Calculated properties

| Crystal | Case | Functional | Remark | Result |
|---|---|---|---|---|
| amorphous oxide of In and Zn in the atomic ratio 1:1 | In atom (bonded to 6 O; 2.90 Å from the defect) at interstitial H (charge -1; as a hydroxyl; nearest metals In at 2.5 Å, In at 2.5 Å, In at 2.7 Å, Zn at 2.8 Å and In at 2.9 Å) | LAK on r²SCAN geometries | such values missed their lab check, which had only other elements; a learned potential made the glass; it may ionize in a larger cell; metals trap two of the electrons, and in HSE06 such forms are almost never as stable as charge +1 | quadrupole coupling C_Q of ¹¹⁵In 183 MHz |
| amorphous In-Ga oxide (In:Ga = 1:5) | In atom (bonded to 5 O; 3.21 Å from the defect) at an O vacancy with one H 2.2 Å away (charge -1; as H on metal; the missing O was bonded to 3 Ga; the metals nearest to the vacant site are Ga at 1.5 Å, Ga at 1.6 Å, Ga at 2.2 Å, In at 3.2 Å and Ga at 3.4 Å) | r2SCAN | such values missed their lab check, which had only other elements; a learned potential made the glass; metals trap two of the electrons, and in HSE06 such forms are almost never as stable as charge +1; the sign means little, as η is near 1 | quadrupole coupling C_Q of ¹¹⁵In -271 MHz; field-gradient asymmetry η 0.90 |
| amorphous oxide of In and Ga in the atomic ratio 1:2 | In atom (bonded to 5 O; to 6 O without the defect; 3.12 Å from the defect) at an O vacancy (charge 0; the missing O was bonded to 3 Ga; nearest metals Ga at 1.5 Å, Ga at 1.6 Å, Ga at 2.6 Å, In at 3.1 Å and Ga at 3.4 Å) | LAK on r²SCAN geometries | such values missed their lab check, which had only other elements; a learned potential made the glass | quadrupole coupling C_Q of ¹¹⁵In -390 MHz |
| amorphous In-Ga-Zn-O (In:Ga:Zn = 4:2:3) | In atom (bonded to 5 O; 2.60 Å from the defect) at an O vacancy holding two H (charge 0; as two H on metals; the missing O was bonded to 1 In, 1 Ga and 2 Zn; nearest metals Ga at 1.6 Å, Zn at 1.9 Å, In at 2.5 Å, Zn at 2.7 Å and Zn at 3.4 Å) | LAK on r²SCAN geometries | such values missed their lab check, which had only other elements; a learned potential made the glass | quadrupole coupling C_Q of ¹¹⁵In 156 MHz |
| amorphous In-Ga-Zn oxide (In:Ga:Zn = 3:1:2) | In atom (bonded to 6 O; 3.58 Å from the defect) at interstitial H (charge +1; as a hydroxyl; nearest metals Ga at 2.3 Å, In at 2.7 Å, In at 2.7 Å, In at 2.9 Å and In at 2.9 Å) | LAK on r²SCAN geometries | such values missed their lab check, which had only other elements; a learned potential made the glass; includes a lasting rearrangement of the glass | quadrupole coupling C_Q of ¹¹⁵In -114 MHz |
| amorphous In-Ga-Zn oxide (In:Ga:Zn = 3:1:1) | In atom (bonded to 6 O at 2.05 to 2.40 Å), defect-free, quenched sample 6 | r²SCAN with semicore states | such values missed their lab check, which had only other elements; a learned potential made the glass | quadrupole coupling C_Q of ¹¹⁵In -212 MHz |
| amorphous In-Ga-Zn-O (In:Ga:Zn = 4:1:1) | In atom (with a share of the trapped electrons; neighbours O at 2.10, 2.13 and 2.14 Å; nearest metal In at 2.74 Å; 3.69 Å from the defect) at interstitial H (charge -1; as a hydroxyl; nearest metals Zn at 2.5 Å, In at 2.5 Å, In at 2.7 Å, In at 2.8 Å and In at 3.0 Å) | HSE06 on r²SCAN geometries | such values missed their lab check, which had only other elements; a learned potential made the glass; metals trap two of the electrons, and in HSE06 such forms are almost never as stable as charge +1; includes a lasting rearrangement of the glass | quadrupole coupling C_Q of ¹¹⁵In -326 MHz; field-gradient asymmetry η 0.72 |
| amorphous oxide of In and Zn in the atomic ratio 5:1 | In atom (bonded to 5 O; 3.79 Å from the defect) at an O vacancy holding one H (charge -1; as H on metal; the missing O was bonded to 4 In; nearest metals In at 2.0 Å, In at 2.2 Å, In at 2.3 Å, In at 2.4 Å and Zn at 3.3 Å) | HSE06 on r²SCAN geometries | such values missed their lab check, which had only other elements; a learned potential made the glass; it may ionize in a larger cell; metals trap two of the electrons, and in HSE06 such forms are almost never as stable as charge +1 | quadrupole coupling C_Q of ¹¹⁵In -124 MHz |
| amorphous In-Ga oxide (In:Ga = 1:1) | In atom (bonded to 6 O; 3.88 Å from the defect) at an O vacancy (charge 0; the missing O was bonded to 3 In and 1 Ga; nearest metals In at 1.6 Å, In at 2.0 Å, Ga at 2.4 Å, In at 2.4 Å and In at 3.7 Å) | r2SCAN | such values missed their lab check, which had only other elements; a learned potential made the glass | quadrupole coupling C_Q of ¹¹⁵In -78 MHz; field-gradient asymmetry η 0.54 |
| amorphous In-Ga-Zn-O (In:Ga:Zn = 1:3:6) | In atom (bonded to 6 O; to 5 O without the defect; 3.30 Å from the defect) at an O vacancy holding one H (charge -1; as H on metal; the missing O was bonded to 1 Ga and 3 Zn; nearest metals Ga at 1.8 Å, Zn at 2.0 Å, Zn at 2.0 Å, Zn at 2.6 Å and In at 3.3 Å) | LAK on r²SCAN geometries | such values missed their lab check, which had only other elements; a learned potential made the glass; it may ionize in a larger cell; metals trap two of the electrons, and in HSE06 such forms are almost never as stable as charge +1 | quadrupole coupling C_Q of ¹¹⁵In -82 MHz |
| amorphous In-Ga-Zn-O (In:Ga:Zn = 10:1:1) | In atom (bonded to 6 O at 2.06 to 2.48 Å), defect-free, melt-quenched sample 6 | LAK on r²SCAN geometries | such values missed their lab check, which had only other elements; a learned potential made the glass | quadrupole coupling C_Q of ¹¹⁵In 319 MHz |
| amorphous In-Ga-Zn oxide (In:Ga:Zn = 2:3:1) | In atom (bonded to 6 O; 2.78 Å from the defect) at interstitial H (charge +1; as a hydroxyl; nearest metals Ga at 2.5 Å, In at 2.6 Å, In at 2.6 Å, In at 2.8 Å and Zn at 3.2 Å) | HSE06 on r²SCAN geometries | such values missed their lab check, which had only other elements; a learned potential made the glass; includes a lasting rearrangement of the glass; the sign means little, as η is near 1 | quadrupole coupling C_Q of ¹¹⁵In -222 MHz |